{"formula": "CaRuSn(100)", "sg": "#129", "case": "9.0 Å film", "xc": "TASK", "work function Φ [eV]": 3.15}
{"formula": "CuMnRhSe4", "sg": "#74", "case": "point defect Sb_Se (next to 1 Cu, 2 Mn and 1 Rh), 1 in 16", "xc": "HSEsol", "remark": "not the ground state", "total magnetization of the cell [μB]": 12.18, "maximum spin magnetic moment on a single atom [μB]": 3.888}
{"formula": "Ca2Mn2P2N(010)", "sg": "#12", "case": "5.5 Å film", "xc": "DFT (r2SCAN)", "remark": "doubtful", "work function Φ [eV]": 3.93}
{"formula": "Ni3Pd3C2", "sg": "#5", "xc": "DFT (LDA)", "remark": "doubtful: it includes the strain energy of another functional's geometry", "excess enthalpy over a mechanical mixture of R-3c Ni3C and R-3c Pd3C [meV/atom]": 45.59}